monoclinic Bi2Sb6Se5STe6 in Pm; MACE-MPA-0+D3(BJ) (machine-learned potential); bulk elastic modulus 36 GPa
Mo2SSe2Te in P3m1; PBE+D3(BJ); lattice constant a 3.294 angstrom; unit-cell edge length c 25.57 angstrom
monoclinic Sn2SSe3 in Cm, nanosheet, 3 monolayers; TPSS (remark: doubtful); effective mass of electrons 0.40 m₀
tetragonal HfTiO4(110) in I41/amd, 9.5 Å thick film; GGA-PBEsol; IP 7.53 eV
triclinic Na4RuPtSb4 in P-1, neutral Pt_{Na} (15-fold site), periodic cell with 30 atoms; GGA-PBE; density of states N(E) averaged over approximately EF ± 0.4 eV 0.486 states/eV per atom
tetragonal CuZr2Sb3 in P-4m2; LDA; density of states N(E) averaged over approximately EF ± 0.4 eV 0.574 states/eV per atom
Si3C2Ge in I-4m2, Bi substituting for Si (next to 4 C), 1 in 15; GGA-PBEsol; density of states N(E) averaged over approximately EF ± 0.4 eV 0.242 states/eV per atom
orthorhombic MgGeAsP in I212121; SevenNet-0 (machine-learned potential); transverse elastic wave velocity in the polycrystal 2.306 km/s; elastic-constant Debye temperature TD 267.8 K
B20 NiSi in P213, (001) surface, 6.7 Å film; r²SCAN; density of states N(E) averaged over approximately EF ± 0.2 eV 0.357 states/eV per atom
orthorhombic InS(010), 21.3 Å thick film; GGA-PBEsol; average nearest-neighbor distance 2.541 angstrom; distance between the top and bottom atomic planes of the slab 18.62 angstrom; smallest interatomic separation 2.519 angstrom
rhombohedral Zn2PBr in R3m, nanosheet, 2 monolayers; HSE (remark: doubtful); IP 4.60 eV
calcite-type FeBO3, Si_{B}, doped with 12.5% silicon; r²SCAN (remark: not the ground state); total spin magnetic moment of the cell 39 μ_B; maximum spin magnetic moment on a single atom 4.179 μ_B